{"formula": "TiSc2O5", "sg": "#36", "xc": "Boltzmann equation in r²SCAN", "ratio of coherence conductivity κ_c to total lattice thermal conductivity κ_L at room temperature (BTE with the r2SCAN functional) [%]": 7.13, "ratio of κ_L in the most conductive direction to that in the least conductive at room temperature (Boltzmann transport, r²SCAN)": 1.23, "r2SCAN BTE phonon thermal conductivity κ_ph in the direction of poorest heat conduction at room temperature [W/(m·K)]": 7.71, "average frequency-normalised phonon linewidth at room temperature (Boltzmann transport, r2SCAN) [%]": 2.22, "r2SCAN BTE lattice thermal conductivity at room temperature, averaged over x, y and z [W/(m·K)]": 8.85, "r2SCAN orientationally averaged lattice thermal conductivity κ_lat for 20 nm grains at room temperature [W/(m·K)]": 3.75}